α-quartz SiO2, nearest-neighbor Cu_i–C_O pair, charge +2, spin 1/2, about C1 symmetry, nucleus: Cu with 2 O at 1.86 to 1.89 Å and 1 C at 2.11 Å, part of the defect, 2.11 Å from the atom with the most spin / DD-PBE0 on HSE06 geometries (remark: not checked against measurements; may be spin-contaminated) / quadrupole coupling eQVzz/h of ⁶³Cu 88.7 MHz
rutile GeO2, point defect Cu_Ge, charge -2, spin 1/2, about C2h symmetry, nucleus: Cu with 6 O at 1.95 to 2.05 Å, part of the defect and with the most spin / PBEsol on HSE06 geometries (remark: not checked against measurements; the sign means little, as η is near 1) / quadrupole coupling eQVzz/h of ⁶³Cu -80.4 MHz
hexagonal La2O3, point defect Cu_La, charge +2, spin 1, about C1 symmetry, nucleus: Cu with 4 O at 1.84 to 1.88 Å and 2 La at 3.21 to 3.22 Å, part of the defect, 3.66 Å from the atom with the most spin / HSE (remark: not checked against measurements; a lower, rearranged state exists) / quadrupole coupling eQVzz/h of ⁶³Cu 75.8 MHz / field-gradient asymmetry η 0.09